Computed values

At the rev-vdW-DF2 on r2SCAN+rVV10 geometries level, the reaction P-O + NH3 → P-NH2 + H-O of one molecule with one P-O bond in borophosphosilicate glass with three B and two P to 14 Si (modelled as Si28B6P4O75) (at one 1.58 Å bond picked as typical, with the attacked P bonded to 4 O, and the leaving O to 1 B and 1 P at an angle of 140° to the bond) (remark: barely checked against measurements; the glass is a bond-switching model; other bonds change too; probably about 0.2 eV too low, to judge by coupled cluster on molecules; includes the molecule's move from another atom, where it may react more easily) shows a transition-state energy above the molecule's lowest state beside the bond of 2.24 eV.
According to RPBE//rev-vdW-DF2, the reaction cyclo[CH2CH2CH2CH2CH2CH2]* → cyclo[CH2CH2CH2CH2CH2CH]* + H* on Mo(111) (remark: not checked against measurements) has a ΔE<sub>rxn</sub> (species adsorbed separately) of 0.03 eV.